{"compound": "4H-SiC", "space_group": "P63mc, hexagonal", "system": "Na interstitial defect (Na_i), 4H, q = +1, without phonon-carrier scattering, n_def = 1×10²⁰ cm⁻³", "method": "HSE06 (partly with r2SCAN force constants) + T-matrix and Boltzmann transport", "remark": "the same calculation in r2SCAN missed its lab check on dopants that give free carriers; the defect's scattering is probably a little low; from a small supercell, whose images affect the defect strongly", "phonon thermal conductivity normal to the c-axis at 300 K [W m-1 K-1]": 331, "c-axis lattice thermal conductivity κL at 300 K [W m-1 K-1]": 283}